Simulation summary

| Compound | System | Theory | Remark | Result |
|---|---|---|---|---|
| interstitial F in a non-crystalline In-Ga-Zn mixed oxide (In:Ga:Zn = 3:1:1 by moles of metal) | fluoride site at q = -1, F–In bond lengths 2.23, 2.35 and 2.52 Å, EF at the CBM, referenced to ½F₂ | HSE | a learned potential made the glass; not checked against measurements; one site in one model | charged-state formation energy (q = -1) -2.96 eV |
| third transition state in the aqueous cleavage of the Ti-N bond of Ti(OOH)(OH)2-NHTi(OH)3 (a cluster model of titanium nitride in peroxide) by HO2⁻ (keeping its O-O bond) | 3 further explicit waters, etchant at 1 mol/L, a path on which the metal first binds the new group; at this point: Ti-O forms and H transfer | B3LYP-D4/C-PCM | - | Ti(central)–N(leaving) bond length 2.103 Å; magnitude of the imaginary vibrational frequency 669 cm^-1; interatomic distance r(Ti-O) for the developing bond 2.028 Å; ∠(incoming group···central atom–leaving group) 86 ° |
| H₂O adsorbed on fluorinated α-Al₂O₃(11̄02) with 8.2 terminal F and 8.2 bridging F per nm² | associative (non-dissociative) adsorption at 0.82 nm⁻² | r2SCAN+rVV10 | the surface is metastable, as it has a lower form; a bond of the surface opens | minimum O-Al distance between adsorbate O and surface Al 1.85 Å; shortest O-H···F hydrogen bond length, from adsorbate H to acceptor F 1.56 Å; largest-magnitude change in O-H bond length on adsorption (signed) 0.041 Å |
| gaseous TiF3Cl⁻ | doublet, anion of: chlorotrifluorotitanium | ωB97X-D3(BJ) | - | ∠(F–Ti–F)_max 123 ° |
| beta-silicon nitride | Ti interstitial defect (Tiᵢ), total magnetic moment 3 μB for q = +1 and 2 μB for q = 0 | DD-r2SCAN | one charge is never the lowest (negative U) | transition level ε(0/+1) measured from the VBM 5.87 eV; transition level ε(0/+1) measured down from the CBM 1.08 eV |
| free pair of neutral sodium and rhodium atoms | positive sign corresponds to δ+ on Rh, lowest electronic state obtained | scalar-relativistic r2SCAN | - | electric dipole moment at an internuclear distance of 0.2 Å -0.84 D; electric dipole moment at an internuclear distance of 0.25 Å -1.44 D; electric dipole moment at an internuclear distance of 0.3 Å -4.02 D; electric dipole moment at an internuclear distance of 0.35 Å -3.71 D; electric dipole moment at an internuclear distance of 0.4 Å -3.83 D; electric dipole moment at an internuclear distance of 0.45 Å 0.48 D |
| an isolated pair of neutral Zn and Bi atoms | lowest electronic state found, relative to the separate atoms | scalar-relativistic ωB97M-V | not checked against measurements | interatomic potential at 0.35 Å 8671.1 eV; interatomic potential at 0.4 Å 5976.1 eV; interatomic potential at 0.45 Å 4235.2 eV; interatomic potential at 0.5 Å 3033.9 eV; interatomic potential at 0.6 Å 1604.6 eV; interatomic potential at 0.7 Å 909.9 eV |
| alpha-quartz silica | F–F defect pair (Fᵢ–F_{O}), charge -1, spin 1/2, about C1 symmetry, nucleus: F with 1 Si at 1.74 Å, part of the defect, 2.19 Å from the atom with the most spin | PBEsol on HSE06 geometries | this charge is never the stable one; in a test radical the isotropic part was over 25% off the all-electron value | ¹⁹F isotropic hfc constant 471 MHz; axial component b of the fluorine-19 hyperfine interaction (A∥ = a_iso + 2b) 164 MHz |